DFT results

DFT-PBEsol run on orthorhombic RbK2I3 in Immm, orthorhombic, (010) facet, 10.7 Å thick finished: calculated direct gap Eg,dir = 3.954 eV
DFT-r2SCAN run on tetragonal Mg2SeTe in P4/mmm, tetragonal, (110) facet, 14.3 Å thick finished: calculated direct gap Eg,dir = 1.620 eV
PBEsol+D3 run on monoclinic Sn2Ge2S3Se5 in Pm, monoclinic, two-dimensional crystal, 1 layer thick finished: calculated direct gap Eg,dir = 0.493 eV
HISS run on trigonal RaCa2As2 in P-3m1, trigonal finished: calculated direct gap Eg,dir = 2.466 eV
DFT-PBEsol run on NaAuC2 in P4/mmm, (110) surface, 5.3 Å film finished: calculated direct gap Eg,dir = 1.944 eV
r2SCAN+rVV10 run on trigonal RaCoO6At in P312, trigonal, (11-20) facet, 10.4 Å thick finished: calculated direct gap Eg,dir = 0.447 eV
TPSS run on trigonal AlBNP in P3m1, trigonal finished: calculated direct gap Eg,dir = 1.412 eV
HSE06+D3(BJ) run on rhombohedral AcFBrI in R3m, rhombohedral, two-dimensional crystal, N = 2 layers finished: calculated direct gap Eg,dir = 4.530 eV, orientationally averaged effective hole mass (harmonic average) = 0.702 m_0